{"compound": "monoclinic O2Zr", "system": "Sr-for-Zr substitution, defect charge -1, electron spin 1/2, point symmetry ~C1", "method": "DD-PBE0 on HSE06 geometries", "remark": "this charge is never the stable one", "sum of O atomic spin populations [electrons]": 1.01, "sum of Sr atomic spin populations [electrons]": 0.02, "sum of Zr atomic spin populations [electrons]": -0.03}
{"compound": "cassiterite (O2Sn)", "system": "S-for-O substitution, defect charge +1, electron spin 1/2, point symmetry close to C_2v", "method": "PBEsol on HSE06 geometries", "remark": "this charge is never the stable one", "sum of O atomic spin populations [electrons]": 0.44, "sum of S atomic spin populations [electrons]": 0.58, "sum of Sn atomic spin populations [electrons]": -0.02}
{"compound": "α-quartz O2Si", "space_group": "P3221", "system": "Os-for-Si substitution, defect charge -1, electron spin 3/2, point symmetry ~C2", "method": "HSE06", "sum of O atomic spin populations [electrons]": 0.71, "sum of Os atomic spin populations [electrons]": 2.27, "sum of Si atomic spin populations [electrons]": 0.02}
{"compound": "OZn", "system": "Tc-for-Zn substitution, +3 charge state, spin-1, near-C_3v symmetry", "method": "DD-PBE0 on HSE06 geometries", "sum of O atomic spin populations [electrons]": 0.42, "sum of Tc atomic spin populations [electrons]": 1.52, "sum of Zn atomic spin populations [electrons]": 0.06}